DFT results

Within DFT (r2SCAN), Sr₂FeNbO₆ (strontium iron niobate) (P2₁/c) is found to have a mean spins with what they induce (Fe) of 4.94 μB.